DFT results

formula & system & method & remark & result \\
\hline
hafnon (hafnium silicate) & Al in an interstitial position (Al$_{\mathrm{i}}$) & r²SCAN with HSE06 band edges & a lower state may be missing; the guest may have taken a host atom's site; the carriers may be the host's own; a charge may not be stable; the host's gap may be too narrow; the carriers probably lie mostly on the host's atoms & transition level (-3/-1) above E$_{v}$ 6.55 eV; transition level (-3/-1) below E$_{c}$ 0.69 eV \\
α-quartz silica & pair made of Al substituting for Si and an O vacancy defect (Al$_{\mathrm{Si}}$–Vac$_{\mathrm{O}}$), charge 0, spin 1/2, about C1 symmetry, nucleus: Si with 3 O at 1.60 to 1.61 Å, with the most spin & DD-PBE0 on HSE06 geometries & this charge is never the stable one & Voronoi spin population of the atom 0.570 electrons \\
bare Al(111) & surface Al atom (bonded to 8 Al, and to O of the adsorbate; 0.2 Å above the adsorbate-free surface's top heavy atom) beside the adsorbed product of the step MoO2Cl2 → MoO2Cl* + Cl*, coverage 0.91 per nm² & PBEsol ΔSCF on r²SCAN+rVV10 geometries & its lab check passed, but had no case like this; not fully relaxed in its magnetic state; the product may have lower forms & E$_{B}$(Al 2p3/2) (E$_{F}$ = 0, calibrated to one experimental line) 72.88 eV; Al 2p3/2 relative binding energy (substrate line set to zero) 0.24 eV \\
glassy phosphosilicate network of composition Si$_{32}$P$_{4}$O$_{74}$ with 0.125 P atoms per Si & one CO2 molecule, diffusion bottleneck in a single cell, its center 2.02 Å from the closest atom of the guest-free glass, closest contact d(C–O) = 2.46 Å & r²SCAN+rVV10 & not checked against measurements; the glass is a bond-switching model; bonds of the glass change; what the saddle joins is unconfirmed; the barrier is only a lower bound for its path & permeation activation energy E$_{P}$ (maximum along the most favorable pathway through the glass, measured from the free gas) 0.89 eV; migration energy E$_{m}$ (deepest site to the peak of the lowest-barrier path across the glass) 1.43 eV; ZPE correction to the permeation barrier 0.05 eV \\